Simulation summary

## nickel(II) selenide (space group P42/mmc, no. 131), +3% uniaxial strain along [001], other dimensions held
DFT (PBEsol) results
remark: without LO-TO splitting
highest phonon wavenumber at q = 0 (without LO–TO splitting): 298 1/cm